Computed values

1T-hafnium disulfide, atomically thin sheet, 2 layers by PBE+D3(BJ) => directionally averaged hole effective mass (harmonic mean) 0.260 m_e
matlockite-type BaFI [P4/nmm], Te(I) center, 1 in 8 by r²SCAN+D3(BJ)-ATM => net μ_spin per cell 1 μ_B, maximum local spin moment 0.636 μ_B
cubic NiAg3 [Pm-3m], (111) surface, 6.8 Å film by GGA-PBEsol (remark: doubtful) => density of states within about 0.2 eV of the Fermi energy 0.515 states/eV per atom
rhombohedral InGa4As4Sb [R3m], (11-20) surface, 4.1 Å film by GGA-PBEsol => mean nearest-neighbour (NN) spacing 2.446 angstrom, vertical distance between the film's topmost and bottommost nuclei 2.941 angstrom, separation of the closest pair of atoms 2.397 angstrom